DFT results

Within EAM (force field), monoclinic MoTa3 [P2_1/m] is found to have a volume of 17.4 Å³/atom.
monoclinic As3Ga4In6P5Sb2 [Cm] was studied in SevenNet-l3i5+D3(BJ) (machine-learned potential), where its bulk modulus equals 57 GPa.